Simulation summary

Task: estimate the r2SCAN result for Ni₃Au₂Al₂ (R3̄m, no. 166).
Answer: average net Bader charge per Ni atom -0.86 e, average net Bader charge per Au atom -0.60 e and average net Bader charge per Al atom 1.89 e

Task: estimate the r2SCAN result for Fe₄CoGa (P4/mmm, no. 123).
Answer: average net Bader charge per Fe atom 0.07 e, average net Bader charge per Co atom -0.22 e and average net Bader charge per Ga atom -0.05 e

Q: What does r2SCAN+rVV10 give for K3BiNp2Se6 (C2/m)?
A: The average net Bader charge per K atom is 0.80 e, the average net Bader charge per Bi atom is 1.19 e, the average net Bader charge per Np atom is 1.80 e and the average net Bader charge per Se atom is -1.20 e.

Q: What does r2SCAN+U give for Ba₃MnGe₂O₈ (P3̄m1, no. 164)?
A: The average net Bader charge per Ba atom is 1.60 e, the average net Bader charge per Mn atom is 1.58 e, the average net Bader charge per Ge atom is 2.37 e and the average net Bader charge per O atom is -1.39 e.

Task: estimate the r2SCAN+rVV10 result for GaI₂ (R3c, no. 161).
Answer: average net Bader charge per Ga atom 0.81 e and average net Bader charge per I atom -0.41 e

Q: What does r2SCAN give for Ca₂Ag₃Sn₄ (Fmmm, no. 69)?
A: The average net Bader charge per Ca atom is 1.38 e, the average net Bader charge per Ag atom is -0.50 e and the average net Bader charge per Sn atom is -0.31 e.

Q: What does r2SCAN give for Ce₂Cu₂Cd (C2/m, no. 12)?
A: The average net Bader charge per Ce atom is 1.27 e, the average net Bader charge per Cu atom is -0.83 e and the average net Bader charge per Cd atom is -0.88 e.

Q: What does r2SCAN give for Hf₃TaC₂As₂ (P3m1, no. 156)?
A: The average net Bader charge per Hf atom is 1.83 e, the average net Bader charge per Ta atom is 1.64 e, the average net Bader charge per C atom is -2.17 e and the average net Bader charge per As atom is -1.40 e.

Q: What does r2SCAN+U+rVV10 give for Fe₂RuBr₈ (C2/m, no. 12)?
A: The average net Bader charge per Fe atom is 1.35 e, the average net Bader charge per Ru atom is 0.78 e and the average net Bader charge per Br atom is -0.44 e.

Task: estimate the r2SCAN result for BaPb(CO₃)₂ (C2/c, no. 15).
Answer: average net Bader charge per Ba atom 1.69 e, average net Bader charge per Pb atom 1.55 e, average net Bader charge per C atom 2.32 e and average net Bader charge per O atom -1.32 e

Task: estimate the r2SCAN result for KCr₅S₈ (C2/m, no. 12).
Answer: average net Bader charge per K atom 0.86 e, average net Bader charge per Cr atom 1.40 e and average net Bader charge per S atom -0.98 e

Q: What does r2SCAN give for Pd2Zn (P2/m)?
A: The average net Bader charge per Pd atom is -0.26 e and the average net Bader charge per Zn atom is 0.52 e.

Q: What does r2SCAN+rVV10 give for Ca2Ag2US6 (C2/m)?
A: The average net Bader charge per Ag atom is 0.46 e, the average net Bader charge per Ca atom is 1.52 e, the average net Bader charge per U atom is 2.17 e and the average net Bader charge per S atom is -1.02 e.

Task: estimate the r2SCAN+rVV10 result for SrEuAu₂Sb₂ (P3̄m1, no. 164).
Answer: average net Bader charge per Sr atom 1.45 e, average net Bader charge per Eu atom 1.40 e, average net Bader charge per Au atom -0.89 e and average net Bader charge per Sb atom -0.54 e

Task: estimate the r2SCAN+U result for NaYbNiWO₆ (P2₁, no. 4).
Answer: average net Bader charge per Na atom 0.89 e, average net Bader charge per Yb atom 2.19 e, average net Bader charge per Ni atom 1.38 e, average net Bader charge per W atom 3.16 e and average net Bader charge per O atom -1.27 e

Task: estimate the r2SCAN+rVV10 result for C₆H₅Cl₂NO (P2₁/c, no. 14).
Answer: average net Bader charge per C atom 0.40 e, average net Bader charge per H atom 0.23 e, average net Bader charge per O atom -1.17 e, average net Bader charge per N atom -1.37 e and average net Bader charge per Cl atom -0.51 e

Task: estimate the r2SCAN result for Fe₃RhPd₂ (Cmmm, no. 65).
Answer: average net Bader charge per Fe atom 0.62 e, average net Bader charge per Rh atom -0.61 e and average net Bader charge per Pd atom -0.62 e

Q: What does r2SCAN give for Sr₅Pd₂Ag (I4/mcm, no. 140)?
A: The average net Bader charge per Sr atom is 1.16 e, the average net Bader charge per Pd atom is -1.82 e and the average net Bader charge per Ag atom is -2.07 e.

Task: estimate the r2SCAN result for NbCoRuGa (F4̄3m, no. 216).
Answer: average net Bader charge per Nb atom 1.20 e, average net Bader charge per Co atom -0.27 e, average net Bader charge per Ru atom -1.09 e and average net Bader charge per Ga atom 0.16 e

Task: estimate the r2SCAN+U+rVV10 result for CsKFeCl₄ (P2₁, no. 4).
Answer: average net Bader charge per Cs atom 0.88 e, average net Bader charge per K atom 0.86 e, average net Bader charge per Fe atom 1.28 e and average net Bader charge per Cl atom -0.76 e

Q: What does r2SCAN give for ZnP2S6 (C2/c)?
A: The average net Bader charge per Zn atom is 0.98 e, the average net Bader charge per P atom is 1.59 e and the average net Bader charge per S atom is -0.70 e.

Q: What does r2SCAN give for Hf₂GaC (R3m, no. 160)?
A: The average net Bader charge per Hf atom is 1.63 e, the average net Bader charge per Ga atom is -1.01 e and the average net Bader charge per C atom is -2.25 e.

Q: What does r2SCAN give for CaPdIO₆ (P3̄1c, no. 163)?
A: The average net Bader charge per Ca atom is 1.69 e, the average net Bader charge per Pd atom is 1.32 e, the average net Bader charge per I atom is 3.59 e and the average net Bader charge per O atom is -1.10 e.

Task: estimate the r2SCAN result for ScTi5Ga3 (P63/mcm).
Answer: average net Bader charge per Sc atom 1.25 e, average net Bader charge per Ti atom 0.82 e and average net Bader charge per Ga atom -1.78 e

Q: What does r2SCAN+U give for AuU(PO₄)₂ (C2/m, no. 12)?
A: The average net Bader charge per Au atom is 0.55 e, the average net Bader charge per U atom is 3.07 e, the average net Bader charge per P atom is 3.89 e and the average net Bader charge per O atom is -1.42 e.

Task: estimate the r2SCAN result for Mg₅ZrAg₄ (P4/mmm, no. 123).
Answer: average net Bader charge per Mg atom 1.47 e, average net Bader charge per Zr atom -0.99 e and average net Bader charge per Ag atom -1.59 e

Q: What does r2SCAN give for Ti₂NbZn₂ (P1̄, no. 2)?
A: The average net Bader charge per Ti atom is 0.98 e, the average net Bader charge per Nb atom is -0.22 e and the average net Bader charge per Zn atom is -0.87 e.

Task: estimate the r2SCAN result for LaYCo (Cm, no. 8).
Answer: average net Bader charge per La atom 0.70 e, average net Bader charge per Y atom 1.01 e and average net Bader charge per Co atom -1.71 e

Task: estimate the r2SCAN result for ScAg₄Sn (P6/mmm, no. 191).
Answer: average net Bader charge per Sc atom 1.56 e, average net Bader charge per Ag atom -0.32 e and average net Bader charge per Sn atom -0.27 e

Q: What does r2SCAN give for Ce₂Ir₃Si₅ (Ibam, no. 72)?
A: The average net Bader charge per Ce atom is 1.57 e, the average net Bader charge per Ir atom is -1.82 e and the average net Bader charge per Si atom is 0.46 e.

Task: estimate the r2SCAN result for YHfNi (P4/nmm, no. 129).
Answer: average net Bader charge per Y atom 1.39 e, average net Bader charge per Hf atom 1.03 e and average net Bader charge per Ni atom -2.41 e

Task: estimate the r2SCAN result for MnRuPtZn (F4̄3m, no. 216).
Answer: average net Bader charge per Mn atom 0.90 e, average net Bader charge per Ru atom -0.33 e, average net Bader charge per Pt atom -1.05 e and average net Bader charge per Zn atom 0.47 e